Computed values

formula & symmetry & system & method & calculated direct gap E$_g$,dir [eV] \\
\hline
YPb2TaO6 & Amm2 & +1.5% uniaxial strain along [010] & PBE0 & 4.820 \\